{"formula": "adlayer of vtms on Al/Cu-terminated θ-CuAl2(101)", "case": "1.41 nm² cell, vtms: vinyltrimethylsilane, SiC5H12", "xc": "r2SCAN+rVV10//rev-vdW-DF2", "remark": "not checked against measurements", "average binding energy per adsorbate at 0.7 per nm², with negative meaning bound [eV]": -1.03, "average binding energy per adsorbate at 1.4 per nm², with negative meaning bound [eV]": -1.03, "average binding energy per adsorbate at 2.1 per nm², with negative meaning bound [eV]": -1.06, "average binding energy per adsorbate at 2.8 per nm², with negative meaning bound [eV]": -1.03}
{"formula": "surface-bound NH3 on the mixed Al/Ru-terminated (110) plane of RuAl", "case": "1.01 nm² cell", "xc": "rev-vdW-DF2", "remark": "not checked against measurements", "average binding energy per adsorbate at 1.0 per nm², with negative meaning bound [eV]": -1.07, "average binding energy per adsorbate at 2.0 per nm², with negative meaning bound [eV]": -1.00, "average binding energy per adsorbate at 3.0 per nm², with negative meaning bound [eV]": -0.92, "average binding energy per adsorbate at 3.9 per nm², with negative meaning bound [eV]": -0.87, "average binding energy per adsorbate at 4.9 per nm², with negative meaning bound [eV]": -0.78, "average binding energy per adsorbate at 5.9 per nm², with negative meaning bound [eV]": -0.71}
{"formula": "adlayer of vtms on Al/Cu-terminated η2-CuAl(001) (axes b < c < a)", "case": "1.23 nm² cell, vtms: vinyltrimethylsilane, SiC5H12", "xc": "optB88-vdW//rev-vdW-DF2", "remark": "not checked against measurements", "average binding energy per adsorbate at 0.8 per nm², with negative meaning bound [eV]": -1.82, "average binding energy per adsorbate at 1.6 per nm², with negative meaning bound [eV]": -1.86, "average binding energy per adsorbate at 2.4 per nm², with negative meaning bound [eV]": -1.80, "average binding energy per adsorbate at 3.2 per nm², with negative meaning bound [eV]": -1.43}
{"formula": "layer of adsorbed NO on aluminum-terminated NiAl (100)", "case": "1.0 nm² cell", "xc": "optB88-vdW//rev-vdW-DF2", "remark": "not checked against measurements; the surface itself rearranges; a forced packing, past saturation", "average binding energy per adsorbate at 14.1 per nm², with negative meaning bound [eV]": -2.26}
{"formula": "cod/Ir(100)", "case": "1.19 nm² cell, cod: 1,5-cyclooctadiene", "xc": "RPBE//rev-vdW-DF2", "remark": "not checked against measurements", "average binding energy per adsorbate at 0.8 per nm², with negative meaning bound [eV]": -0.82, "average binding energy per adsorbate at 1.7 per nm², with negative meaning bound [eV]": -0.70, "average binding energy per adsorbate at 3.4 per nm², with negative meaning bound [eV]": -0.15}
{"formula": "layer of adsorbed NO on aluminum-terminated Ni2Al3 (10-11)", "case": "1.21 nm² cell", "xc": "optB88-vdW//rev-vdW-DF2", "remark": "not checked against measurements", "average binding energy per adsorbate at 0.8 per nm², with negative meaning bound [eV]": -4.34, "average binding energy per adsorbate at 4.1 per nm², with negative meaning bound [eV]": -4.25, "average binding energy per adsorbate at 9.1 per nm², with negative meaning bound [eV]": -3.80}